Simulation summary

Formula & System & Method & Remark & Result \\
\hline
a-InGaZnO (In:Ga:Zn = 3:1:1) & O atom (neighbours Zn at 1.91 Å (which has 4 O), In at 2.08 Å (5 O), In at 2.15 Å (5 O); 2.53 Å from the defect) at interstitial H (charge -1; as H on metal; nearest metals In at 1.9 Å, In at 2.2 Å, Ga at 2.8 Å, Zn at 2.9 Å and In at 2.9 Å) & r2SCAN ΔSCF & not checked against measurements; a learned potential made the glass; usually not the lowest form at this charge; without the cell's charged background, about 0.2 eV higher per unit of positive charge & ΔBE(O 1s) relative to the O mean in the defect-free film -0.65 eV \\
a-ZrO$_{2}$/a-Al$_{2}$O$_{3}$ stack & O atom (bonded to 1 Al at 1.77 Å and 2 Zr at 1.96 to 2.62 Å; 1.5 Å from the defect's centre; 0.3 Å into the amorphous ZrO2 from the interface) at an O vacancy (charge +2; 1.1 Å into the amorphous Al2O3 from the interface) in a stack & PBEsol ΔSCF on HSE06 geometries & atoms' shifts narrowly missed their lab check; one small model of the interface & O 1s core-level shift with respect to the mean binding energy in the interior of a-ZrO$_{2}$ without the defect 0.89 eV; initial-state contribution to the O 1s core-level shift relative to the mean line position inside defect-free amorphous ZrO$_{2}$ 0.48 eV; final-state shift ΔE$_{FS}$(O 1s) vs. the mean line inside a-ZrO$_{2}$ without the defect 0.41 eV \\
hydroxyl-covered (0001) face of alpha-Al$_{2}$O$_{3}$ bearing 15.3 bridged OH groups per square nanometre & surface O atom (bonded to 2 Al, and to Ru of the adsorbate; accepting an H bond from O; 0.1 Å below the adsorbate-free surface's top heavy atom) beside the adsorbed product of the step O-H* + RuCp2 → O-Ru(C5H5)* + CpH, areal coverage of 0.73 per square nanometer & r2SCAN ΔSCF on r2SCAN+rVV10 geometries & its lab check passed, but had no case like this; the product may have lower forms & O 1s BE shift from the substrate signal -1.13 eV; O 1s core-level shift excluding final-state screening, relative to the same line of the substrate -0.79 eV; final-state relaxation term in BE(O 1s) − BE(substrate O 1s) -0.34 eV \\
a-InGaZnO (In:Ga:Zn = 5:1:6) & hydroxyl's O at interstitial H (charge +1) & LAK ΔSCF on r2SCAN geometries & a learned potential made the glass; without the cell's charged background, about 0.2 eV higher per unit of positive charge; some sites aren't minima in HSE06; some sites include a lasting rearrangement of the glass & O 1s XPS binding-energy shift from the element's mean in the defect-free film (30-site average) 1.71 eV; O 1s BE shift vs. the defect-free film's O mean (lowest of 30 sites) 0.91 eV; maximum ΔE$_{B}$(O 1s) over 30 sites, referenced to the mean for O in the defect-free film 2.26 eV; O 1s core-level shift (CLS) from the mean O 1s binding energy of the defect-free film, averaged over the 11 sites with 2 In and 1 Zn nearest neighbours 1.66 eV; O 1s BE shift vs. the defect-free film's O mean (average of the 7 sites with 3 In as bonded neighbors) 1.73 eV; O 1s core-level shift (CLS) from the mean O 1s binding energy of the defect-free film, averaged over the 8 sites with 1 In and 2 Zn nearest neighbours 1.72 eV \\
a-Al$_{2}$O$_{3}$/a-InGaZn$_{4}$O$_{7}$ stack & O atom (bonded to 3 Zn at 1.96 to 2.07 Å and 1 In at 2.15 Å; 2.7 Å from the defect's centre; 2.8 Å into the amorphous InGaZn4O7 from the interface) at an O vacancy (charge 0; 2.2 Å into the amorphous InGaZn4O7 from the interface) in a stack & PBEsol ΔSCF on HSE06 geometries & atoms' shifts narrowly missed their lab check; one small model of the interface & O 1s BE shift vs. the same atom without the defect -0.04 eV; initial-state component of the O 1s CLS vs. the same atom in the defect-free cell 0.15 eV; final-state term of ΔE$_{B}$(O 1s) relative to the same atom in the defect-free model -0.19 eV \\
hydroxylated α-cristobalite SiO$_{2}$(101) (single silanols, 4.9 OH/nm²) & O atom (bonded to C and Ta; accepting an H bond from O; one of 5 alike) of intact adsorbed Ta(OMe)5, areal coverage of 0.61 per square nanometer & HSE06 ΔSCF on r2SCAN+rVV10 geometries & not checked against measurements & core-level O 1s binding-energy shift (relative to O bonded to C and Ta in gaseous Ta(OMe)5) -0.23 eV \\
adsorbate-free Ge(100) with buckled Ge-Ge dimers in a p(2×2) arrangement & O atom (bonded to C; O-C 1.16 Å) of intact adsorbed dicobalt hexacarbonyl tert-butylacetylene, areal coverage of 0.78 per square nanometer & HSE06 ΔSCF on r2SCAN+rVV10 geometries & not checked against measurements; partly dissociated, with a bond stretched by over 18% & core-level O 1s binding-energy shift (relative to O bonded to C in gaseous CCTBA) -2.43 eV \\
low-density a-InGaZnO$_{4}$ (ρ = 5.24 g/cm³) & hydroxyl's O at interstitial H (charge -1; with two electrons trapped on metals) & HSE06 ΔSCF on r2SCAN geometries & a learned potential made the glass; without the cell's charged background, about 0.2 eV higher per unit of positive charge; some sites may ionize in a larger cell; some sites aren't minima in HSE06; most sites include a lasting rearrangement of the glass; most sites are probably less stable than at charge +1 & O 1s core-level shift (CLS) from the mean O 1s binding energy of the defect-free film, averaged over the 7 sites with 1 In and 1 Zn nearest neighbours 0.76 eV; O 1s core-level shift (CLS) from the mean O 1s binding energy of the defect-free film, averaged over the 4 sites with 1 In and 2 Zn nearest neighbours 1.24 eV \\
amorphous In-Zn oxide (In:Zn = 1:3) & O atom (neighbours Zn at 1.95 Å (which has 4 O), Zn at 2.01 Å (4 O), Zn at 2.02 Å (4 O), In at 2.28 Å (6 O)), defect-free, quenched sample 5 & r2SCAN ΔSCF & not checked against measurements; a learned potential made the glass & ΔBE(O 1s) relative to the O mean in the defect-free film -0.23 eV \\
amorphous In-Ga-Zn oxide (In:Ga:Zn = 5:1:3) & O atom (neighbours Ga at 1.84 Å (which has 4 O), Zn at 1.94 Å (4 O), In at 2.13 Å (5 O); 2.44 Å from the defect) at an O vacancy with one H 2.4 Å away (charge -1; as H on metal; the missing O was bonded to 2 In, 1 Ga and 1 Zn; the metals nearest to the vacant site are In at 1.5 Å, In at 1.8 Å, Zn at 2.6 Å, Ga at 2.9 Å and Zn at 3.7 Å) & LAK ΔSCF on r2SCAN geometries & not checked against measurements; a learned potential made the glass; it may ionize in a larger cell; metals trap two of the electrons, and in HSE06 such forms are almost never as stable as charge +1; without the cell's charged background, about 0.2 eV higher per unit of positive charge & ΔBE(O 1s) relative to the O mean in the defect-free film -0.37 eV \\
hexagonal lanthanum oxide & Ge-Al pair (Ge$_{La}$–Al$_{La}$), charge -1, atom: O with 1 Al at 1.83 Å, 1 Ge at 1.98 Å and 2 La at 2.57 Å, 1.8 Å from the defect & r2SCAN ΔSCF & such values missed their lab check & O 1s XPS chemical shift vs. the equivalent site in the defect-free crystal 0.69 eV; O 1s BE shift referenced to the mean over O sites in the pristine host 0.83 eV; O 1s initial-state CLS vs. the equivalent site in defect-free bulk 0.43 eV; screening contribution to the O 1s binding-energy shift with respect to the corresponding site in the pristine crystal 0.26 eV \\
non-crystalline HfO$_{2}$ on top of a single WS$_{2}$ monolayer & O atom (bonded to 3 Hf at 2.02 to 2.07 Å; 5.0 Å from the defect's centre; 4.8 Å into the amorphous HfO2 from the other interface) at an O vacancy (charge 0; 4.2 Å into the amorphous HfO2 from the interface) in a stack & HSE06 ΔSCF on HSE06+D3(BJ) geometries & atoms' shifts narrowly missed their lab check; one small model of the interface & O 1s core-level shift with respect to the mean binding energy in the interior of a-HfO$_{2}$ without the defect 0.28 eV \\
amorphous indium-zinc oxide (2:1 In:Zn) & O atom (of a hydroxyl; neighbours Zn at 2.11 Å (which has 4 O), In at 2.35 Å (6 O), In at 2.44 Å (6 O); H at 0.972 Å; 0.97 Å from the defect) at interstitial H (charge +1; as a hydroxyl; nearest metals Zn at 2.4 Å, In at 2.8 Å, In at 2.8 Å, In at 2.9 Å and In at 3.2 Å) & LAK ΔSCF on r2SCAN geometries & a learned potential made the glass; without the cell's charged background, about 0.2 eV higher per unit of positive charge & ΔBE(O 1s) relative to the O mean in the defect-free film 2.04 eV \\
a-InGaZnO (In:Ga:Zn = 3:1:2) & O atom (of a hydroxyl; neighbours Zn at 2.07 Å (which has 4 O), Zn at 2.07 Å (4 O), In at 2.26 Å (6 O); H at 0.967 Å; 0.97 Å from the defect) at an O vacancy holding two H (charge +2; as one H on metal and a hydroxyl; the missing O was bonded to 4 In; nearest metals In at 2.1 Å, In at 2.3 Å, In at 2.3 Å, In at 2.6 Å and Ga at 3.5 Å) & r2SCAN ΔSCF & a learned potential made the glass; without the cell's charged background, about 0.2 eV higher per unit of positive charge & ΔBE(O 1s) relative to the O mean in the defect-free film 1.89 eV \\
a-InGaZnO (In:Ga:Zn = 1:4:1) & O atom (of those within 4 Å) whose 1s level changes most at an O vacancy holding one H (charge +1) & LAK ΔSCF on r2SCAN geometries & not checked against measurements; a learned potential made the glass; without the cell's charged background, about 0.2 eV higher per unit of positive charge; some sites include a lasting rearrangement of the glass & O 1s XPS binding-energy shift from the element's mean in the defect-free film (24-site average) 0.38 eV; O 1s BE shift vs. the defect-free film's O mean (lowest of 24 sites) -0.55 eV; maximum ΔE$_{B}$(O 1s) over 24 sites, referenced to the mean for O in the defect-free film 1.04 eV; O 1s core-level shift (CLS) from the mean O 1s binding energy of the defect-free film, averaged over the 3 sites with 2 Ga and 1 Zn nearest neighbours -0.13 eV; O 1s BE shift vs. the defect-free film's O mean (average of the 9 sites with 3 Ga as bonded neighbors) 0.57 eV \\
a-InGaZnO (In:Ga:Zn = 4:2:3) & O atom (neighbours Ga at 1.86 Å (which has 4 O), Zn at 1.92 Å (4 O), Zn at 2.05 Å (5 O); 2.64 Å from the defect) at an O vacancy with one H 2.7 Å away (charge -1; as H on metal; the missing O was bonded to 1 In, 1 Ga and 1 Zn; the metals nearest to the vacant site are Zn at 1.8 Å, In at 1.8 Å, In at 2.8 Å, In at 2.9 Å and Ga at 3.1 Å) & r2SCAN ΔSCF & not checked against measurements; a learned potential made the glass; metals trap two of the electrons, and in HSE06 such forms are almost never as stable as charge +1; without the cell's charged background, about 0.2 eV higher per unit of positive charge & ΔBE(O 1s) relative to the O mean in the defect-free film -0.38 eV \\
amorphous indium-gallium oxide (3:1 In:Ga) & O atom (neighbours Ga at 1.98 Å (which has 4 O), Ga at 2.08 Å (5 O), In at 2.24 Å (5 O), In at 2.29 Å (5 O); 2.19 Å from the defect) at an O vacancy (charge +2; the missing O was bonded to 2 In and 1 Ga; nearest metals In at 2.3 Å, Ga at 2.3 Å, In at 2.4 Å, Ga at 3.2 Å and In at 3.4 Å) & r2SCAN ΔSCF & not checked against measurements; a learned potential made the glass; includes a lasting rearrangement of the glass; without the cell's charged background, about 0.2 eV higher per unit of positive charge & ΔBE(O 1s) relative to the O mean in the defect-free film 0.59 eV \\
HfSiO$_{4}$/Si(001) & O atom (bonded to 2 Si at 1.67 to 1.68 Å with an angle of 139°; 1.7 Å from the defect's centre; at the interface) at a Si dangling bond (backed by two Si and one O) (charge 0; spin moment 1 μB; 0.7 Å into the Si from the interface) in a stack & HSE06 ΔSCF & atoms' shifts narrowly missed their lab check; one small model of the interface; the mean of any spin-split line & O 1s core-level shift with respect to the mean binding energy in the interior of a-HfSiO$_{4}$ without the defect -0.16 eV \\
amorphous In-Ga-Zn oxide (In:Ga:Zn = 3:2:1) & O atom (neighbours Ga at 1.95 Å (which has 4 O), Zn at 2.04 Å (4 O), In at 2.20 Å (5 O), In at 2.29 Å (7 O); 2.91 Å from the defect) at an O vacancy holding one H (charge -1; as H on metal; the missing O was bonded to 1 In, 1 Ga and 2 Zn; nearest metals Ga at 1.8 Å, Zn at 1.8 Å, In at 2.4 Å, Zn at 2.4 Å and Ga at 2.6 Å) & r2SCAN ΔSCF & not checked against measurements; a learned potential made the glass; it may ionize in a larger cell; metals trap two of the electrons, and in HSE06 such forms are almost never as stable as charge +1; without the cell's charged background, about 0.2 eV higher per unit of positive charge & ΔBE(O 1s) relative to the O mean in the defect-free film 0.06 eV \\
amorphous In-Ga-Zn oxide (In:Ga:Zn = 2:1:2) & O atom (neighbours Zn at 2.09 Å (which has 4 O), In at 2.22 Å (5 O), In at 2.23 Å (5 O), In at 2.34 Å (7 O)), defect-free, quenched sample 5 & r2SCAN ΔSCF & not checked against measurements; a learned potential made the glass & ΔBE(O 1s) relative to the O mean in the defect-free film -0.05 eV \\
a-InGaZnO (In:Ga:Zn = 1:1:4) & O atom (of a hydroxyl; neighbours Zn at 1.97 Å (which has 5 O), Zn at 2.07 Å (5 O), Zn at 2.09 Å (5 O); H at 0.970 Å; 0.97 Å from the defect) at interstitial H (charge +1; as a hydroxyl; nearest metals Zn at 2.4 Å, Zn at 2.4 Å, Zn at 2.5 Å, Zn at 2.7 Å and In at 2.7 Å) & LAK ΔSCF on r2SCAN geometries & a learned potential made the glass; without the cell's charged background, about 0.2 eV higher per unit of positive charge & ΔBE(O 1s) relative to the O mean in the defect-free film 1.17 eV \\
a-InGaZnO (In:Ga:Zn = 1:3:2) & O atom (neighbours Ga at 1.86 Å (which has 4 O), Ga at 2.04 Å (5 O), Zn at 2.14 Å (5 O), In at 2.41 Å (6 O); 2.33 Å from the defect) at an O vacancy (charge +2; the missing O was bonded to 2 Ga and 1 Zn; nearest metals Ga at 2.0 Å, Zn at 2.2 Å, Ga at 2.2 Å, Ga at 2.9 Å and Ga at 2.9 Å) & HSE06 ΔSCF on r2SCAN geometries & not checked against measurements; a learned potential made the glass; without the cell's charged background, about 0.2 eV higher per unit of positive charge & ΔBE(O 1s) relative to the O mean in the defect-free film 0.51 eV \\
monoclinic hafnium oxide & vacancy-Ba pair (V$_{O}$–Ba$_{Hf}$), charge -2, on the O site with 3 Hf at 2.04 to 2.14 Å, atom: O with 2 Hf at 1.94 to 2.04 Å and 1 Ba at 2.39 Å, 2.4 Å from the defect & HSE06 ΔSCF on r2SCAN geometries & such values missed their lab check & O 1s XPS chemical shift vs. the equivalent site in the defect-free crystal -1.15 eV; O 1s BE shift referenced to the mean over O sites in the pristine host -1.41 eV \\
a-InGaZnO (In:Ga:Zn = 10:1:1) & O atom (neighbours In at 2.08 Å (which has 3 O), In at 2.12 Å (5 O), In at 2.26 Å (5 O), In at 2.52 Å (6 O); 2.87 Å from the defect) at an O vacancy (charge 0; the missing O was bonded to 4 In; nearest metals In at 1.4 Å, In at 2.1 Å, In at 2.2 Å, In at 2.5 Å and In at 3.8 Å) & r2SCAN ΔSCF & not checked against measurements; a learned potential made the glass; it may ionize in a larger cell & ΔBE(O 1s) relative to the O mean in the defect-free film -0.38 eV \\